Within r²SCAN+rVV10, Ta2NiIrPt2Zn2 (space group C222) (-0.8% biaxial strain in the (001) plane) is found to have a mean density of states in a window of roughly ±0.2 eV centred on EF of 0.579 states/eV per atom, a strain energy of 2.410 meV atom⁻¹ and an average of the two in-plane principal stresses (tension taken as positive) of -3.438 GPa. CaScPt₂Al (space group I-4m2) was studied in HSE06, where its mean density of states in a window of roughly ±0.2 eV centred on EF equals 0.394 states/eV per atom. Within r2SCAN, TaTi2Mo5 (space group I4/mmm) is found to have a mean density of states in a window of roughly ±0.2 eV centred on EF of 1.073 states/eV per atom. Within r²SCAN+SOC, V4GeSn3 (space group P-43m) (remark: not the ground state) is found to have a mean density of states in a window of roughly ±0.2 eV centred on EF of 1.960 states/eV per atom, a max. atomic spin moment ms of 2.520 μ_B and a maximum absolute site-resolved orbital moment m_orb of 0.094 μ_B. Mg2Cu (space group P63/mmc) was studied in PBEsol, where its mean density of states in a window of roughly ±0.2 eV centred on EF equals 0.304 states/eV per atom, its intraband plasma frequency ωp (isotropic average) equals 7.246 eV, its Drude ħω_p (ab-plane component) equals 7.361 eV, its bare c-axis plasma frequency ωp,c equals 7.011 eV, its bulk resistivity × MFP, directional mean equals 10.34 10⁻¹⁶ Ω m² and its basal-plane resistivity scaling figure of merit (ρ0λ) equals 10.21 10⁻¹⁶ Ω m². Within BEEF-vdW, Sc2SbBi (space group P63/mmc) (+0.5% biaxial strain in the (0001) plane) is found to have a mean density of states in a window of roughly ±0.2 eV centred on EF of 0.232 states/eV per atom, a strain energy of 0.365 meV atom⁻¹ and an average of the two in-plane principal stresses (tension taken as positive) of 0.435 GPa. YSi2Ge2 (space group P-3m1) was studied in LDA, where its mean density of states in a window of roughly ±0.2 eV centred on EF equals 0.546 states/eV per atom. CuInSb (space group P3m1) was studied in OFR2, where its mean density of states in a window of roughly ±0.2 eV centred on EF equals 0.415 states/eV per atom and its ⟨vF⟩ equals 10.53 10⁵ m/s. Within SCAN, Mo₂RuNi (space group P4/mmm) is found to have a mean density of states in a window of roughly ±0.2 eV centred on EF of 0.595 states/eV per atom and a ⟨vF⟩ of 5.203 10⁵ m/s. RhPtZnCd (space group Pmmm) was studied in r²SCAN+D3(BJ)-ATM, where its mean density of states in a window of roughly ±0.2 eV centred on EF equals 0.256 states/eV per atom. Within r²SCAN+SOC, SrIrSn (space group P4/nmm) is found to have a mean density of states in a window of roughly ±0.2 eV centred on EF of 0.542 states/eV per atom. Within r2SCAN, NiCu4 (space group I4/m) (+2.4% biaxial strain in the (001) plane) is found to have a mean density of states in a window of roughly ±0.2 eV centred on EF of 0.416 states/eV per atom, a strain energy of 5.202 meV atom⁻¹ and an average of the two in-plane principal stresses (tension taken as positive) of 2.900 GPa. Hf₂RhAu (space group P4/mmm) (with the lattice vectors of Hf₂RhZn) was studied in PBEsol, where its mean density of states in a window of roughly ±0.2 eV centred on EF equals 0.895 states/eV per atom and its ⟨vF⟩ equals 4.787 10⁵ m/s. Within optB88-vdW, Ir₂Zn₃ (space group P-3m1) (remark: doubtful) is found to have a mean density of states in a window of roughly ±0.2 eV centred on EF of 0.592 states/eV per atom. Within LDA, W₂GaP (space group P4mm) is found to have a mean density of states in a window of roughly ±0.2 eV centred on EF of 0.278 states/eV per atom and a ⟨vF⟩ of 3.914 10⁵ m/s. Within HSE06, Cu₂SnSiP₄ (space group I-4) is found to have a mean density of states in a window of roughly ±0.2 eV centred on EF of 0.409 states/eV per atom.